1. an isolated pair of neutral Se and Hf atoms, lowest electronic state found, the interaction energy over the bare nuclei's repulsion: scalar-relativistic r²SCAN (remark: not checked against measurements) interatomic screening function at 0.8 Å separation 0.0112, interatomic screening function at 0.9 Å separation 0.00776
2. aqueous [TiOCl4]²⁻, square pyramidal, singlet: ωB97M-V/SMD//B3LYP-D4 with no outer waters Ti charge in Knizia's intrinsic atomic orbital scheme 1.09 e, mean IAO partial charge on the Cl ligands -0.60 e, oxo ligand charge (IAO) -0.67 e
3. surface reaction C₂H₆_ads → C₂H₅_ads + H_ads on NiAl(110), Al/Ni termination: harmonic transition-state theory on optB88-vdW//rev-vdW-DF2 (remark: the same calculation in rev-vdW-DF2 missed its lab check on barriers) log10(k_1/s⁻¹), forward step, T = 200 °C -2.3, log10(k_1/s⁻¹), forward step, T = 300 °C 0.1, log10(k_1/s⁻¹), forward step, T = 400 °C 1.8, log10 of the site-normalized backward rate constant in s⁻¹ at unit coverages, 300 °C 6.6, common logarithm of the reaction probability per molecule striking the surface from the gas at 300 °C -11.7
4. HfZrO₄ (Pc), fluorine substituting for oxygen (F_O), ordered alloy, ground-state structure in each charge state: HSE06 (remark: the supercell may bias an open shell's anisotropy; its two charges lie on unlike sites or axes; a charge isn't stable at this strain; not checked against measurements) defect level E(+1/0) − E_v, (001) biaxial strain of -2% 5.288 eV
5. GaAs (F-43m) with Sn on 3.7% of the Ga sites (8.1×10²⁰ cm⁻³), periodic array of neutral dopants, at the undoped r2SCAN lattice: r2SCAN (remark: not checked against measurements) SOC-induced change in E_F − E_CBM (undoped host, rigid-band approximation, same electron concentration) -0.001 eV
6. amorphous InGaZnO4 (cooled at 3 K/ps), O atom (bonded to 1 In, 2 Ga and 1 Zn at 1.87 to 2.30 Å), defect-free, quenched sample 2: r²SCAN with semicore states (remark: such values missed their lab check; a learned potential made the glass) electric quadrupole coupling constant C_Q of the O-17 nucleus -3.91 MHz
7. 1,2,4-triazole adsorbed on α-cristobalite SiO2(101) with 2.4 OSiMe3 and 2.4 OH per nm², coverage 0.61 per nm², intact: rev-vdW-DF2//r²SCAN+rVV10 (remark: not checked against measurements; distant slab atoms move, so it may depend on the cell's size; one of several forms of this termination) E_ads (negative for stable adsorption) -0.86 eV
8. gaseous GeMeF2, name: difluoro(methyl)germanium: ωB97X-D3(BJ) Ge partial atomic charge (Hirshfeld) 0.49 e, Hirshfeld charge on the CH₃ ligand 0.01 e, Hirshfeld partial charge on each fluorine atom -0.25 e, Hirshfeld spin population on the Ge atom 0.67, net Hirshfeld spin population (α − β) on Me 0.19, Hirshfeld ρ_s per F atom 0.07
9. Hf_Zr defect in a free-standing 1T-ZrS₂ monolayer: rev-vdW-DF2 (remark: not checked against measurements) formation energy when neutral (from hcp Hf and hcp Zr) -0.01 eV
10. zinc-blende SiGe (F-43m), B on Si's site next to a vacancy of Si, an ordered alloy, charge 0, spin 1/2, about Cs symmetry, nucleus: Si with 4 Ge at 2.40 to 2.41 Å, 2.41 Å from the atom with the most spin, mean of 2 alike: DD-PBE0 on HSE06 geometries (remark: the isotropic part lacks core polarization) Fermi-contact hyperfine coupling a for silicon-29 -10.8 MHz, ²⁹Si anisotropic HFCC A_aniso (A∥ = A_iso + 2A_aniso) -4.34 MHz
11. Mo_Rh defect 2.3 Å beneath the Al/Rh-terminated (110) surface of RhAl: rev-vdW-DF2 (remark: this method missed its lab check on pure metals) substitution energy of Mo for Rh relative to bulk Mo and bulk Rh 2.93 eV, impurity segregation energy, E(this site) − E(same site type 4.3 Å deep) 0.25 eV
12. amorphous 1:3:2 indium-gallium-zinc oxide, Ga atom (bonded to 4 O; 2.43 Å from the defect) at interstitial H (charge +1; as a hydroxyl; nearest metals Zn at 2.4 Å, Ga at 2.4 Å, In at 2.7 Å, Zn at 3.1 Å and In at 3.1 Å): r2SCAN (remark: such values missed their lab check; a learned potential made the glass) ⁷¹Ga quadrupolar coupling constant C_Q -15.5 MHz, quadrupolar asymmetry parameter η_Q 0.40
13. uncovered Mo(110) surface, reaction F* + BF2* → BF3 (ligand's removal by a reducing agent's fragment; following BF3 → BF2* + F*; the grafted B is bonded to two Mo of the surface), slab model with a 1.12 nm² lateral cell: rev-vdW-DF2//r²SCAN+rVV10 (remark: not checked against measurements) barrier height 0.32 eV, reverse activation energy from the adsorbed products 0.37 eV
14. Si₄₄N₆₂H₂₆ model of a-SiN:H with 20% hydrogen content, one N2 molecule: r²SCAN+rVV10 (remark: not checked against measurements; the glass is a bond-switching model; for the intact gas, which may also react with the glass) energy of solution at the energetically preferred site (w.r.t. the free gas, negative means bound, median of 5 model cells) 0.10 eV, solution energy E_sol including ZPE at the lowest-energy site (vs. the free gas, negative = bound, median of 5 cells) 0.15 eV
15. Al-doped tetragonal (P42/nmc) Hf₀.₅Zr₀.₅O₂ with Al on 12.5% of cation sites and compensating vacancies on 3.12% of O sites, lattice-matched to the polar phase's (111) plane under +2% biaxial strain, own minimum-energy orientation, cation disorder from a single Hf₁₄Zr₁₄Al₄O₆₂ SQS: r²SCAN+rVV10 (remark: not checked against measurements; the tetragonal cell is distorted, and is tetragonal only on average) smallest pseudocubic lattice constant 5.059 angstrom, middle pseudocubic lattice parameter 5.082 angstrom, longest edge of the pseudocubic cell 5.212 angstrom
16. bare C54 TiSi₂(001) surface, reaction MoOCl4 → MoOCl2* + Cl* + Cl* (in which further bonds part too), 1.57 nm² of surface per supercell: rev-vdW-DF2//r²SCAN+rVV10 (remark: not checked against measurements; other bonds change too; the slab has a lower form) reaction energy before product desorption, relative to the separated reactants -6.51 eV